Q: What does r²SCAN+rVV10 give for LiF (space group Fm-3m)?
A: The degree of cancellation of the positive thermal expansivity contribution by negative-γ phonon modes at T = 300 K (r2SCAN meta-GGA) is 0.0 %.